Pd₂AgAs (Cmcm, no. 63) by DFT-r2SCAN => Vzz at the Ag nucleus 3.25 ×10²¹ V/m², η of the EFG at Ag 0.11, Vzz at the As nucleus -6.80 ×10²¹ V/m², η of the EFG at As 0.22, magnitude of e²qQ/h at the As site 51.1 MHz, frequency of the uppermost As NQR line 25.8 MHz
BaAsSe₃ (P2₁/c, no. 14) by r2SCAN+rVV10 => Vzz at the Ba nucleus -3.86 ×10²¹ V/m², η of the EFG at Ba 0.13, magnitude of e²qQ/h at the Ba site 22.0 MHz, frequency of the uppermost Ba NQR line 11.0 MHz, Vzz at the As nucleus -0.76 ×10²¹ V/m², η of the EFG at As 0.89
BaPrMn₂O₅ (P4/mmm, no. 123) by r2SCAN+U => Vzz at the Ba nucleus 8.67 ×10²¹ V/m², η of the EFG at Ba 0.00, magnitude of e²qQ/h at the Ba site 49.5 MHz, frequency of the uppermost Ba NQR line 24.7 MHz, Vzz at the Mn nucleus -0.03 ×10²¹ V/m²
LaYSi (I4/mmm, no. 139) by DFT-r2SCAN => Vzz at the La nucleus -0.71 ×10²¹ V/m², η of the EFG at La 0.00, magnitude of e²qQ/h at the La site 3.53 MHz, frequency of the uppermost La NQR line 0.757 MHz, Vzz at the Y nucleus 8.37 ×10²¹ V/m², η of the EFG at Y 0.68
Ba2CdSe3 (Pnma) by r2SCAN+rVV10 => Vzz at the Cd nucleus -1.39 ×10²¹ V/m², η of the EFG at Cd 0.11
Sc₃MnSi₃ (C2/m, no. 12) by DFT-r2SCAN => Vzz at the Mn nucleus -2.16 ×10²¹ V/m², η of the EFG at Mn 0.37, magnitude of e²qQ/h at the Mn site 17.2 MHz, frequency of the uppermost Mn NQR line 5.04 MHz
La3CrIn3Ge2 (P-62m) by DFT-r2SCAN => Vzz at the Ge nucleus -11.6 ×10²¹ V/m², η of the EFG at Ge 0.00, magnitude of e²qQ/h at the Ge site 55.0 MHz, frequency of the uppermost Ge NQR line 9.16 MHz
LaMgBi₃ (Pbcm, no. 57) by r2SCAN+rVV10 => Vzz at the La nucleus -1.73 ×10²¹ V/m², η of the EFG at La 0.56, magnitude of e²qQ/h at the La site 8.62 MHz, frequency of the uppermost La NQR line 1.79 MHz, Vzz at the Mg nucleus 0.49 ×10²¹ V/m², η of the EFG at Mg 0.02
BiBeF₅ (C2/c, no. 15) by DFT-r2SCAN => Vzz at the Bi nucleus -13.1 ×10²¹ V/m², η of the EFG at Bi 0.75, magnitude of e²qQ/h at the Bi site 134 MHz, frequency of the uppermost Bi NQR line 21.3 MHz, Vzz at the Be nucleus -0.064 ×10²¹ V/m², η of the EFG at Be 0.26
HfTaMn4 (P-3m1) by DFT-r2SCAN => Vzz at the Hf nucleus -8.00 ×10²¹ V/m², η of the EFG at Hf 0.32, magnitude of e²qQ/h at the Hf site 652 MHz, frequency of the uppermost Hf NQR line 138 MHz, Vzz at the Ta nucleus -6.35 ×10²¹ V/m², η of the EFG at Ta 0.69
Mg₄SnS₆ (Cc, no. 9) by DFT-r2SCAN => Vzz at the Sn nucleus -8.29 ×10²¹ V/m², η of the EFG at Sn 0.72
CsTlZnCl₄ (P2₁/m, no. 11) by r2SCAN+rVV10 => Vzz at the Zn nucleus 1.40 ×10²¹ V/m², η of the EFG at Zn 0.24, magnitude of e²qQ/h at the Zn site 4.12 MHz, frequency of the uppermost Zn NQR line 1.22 MHz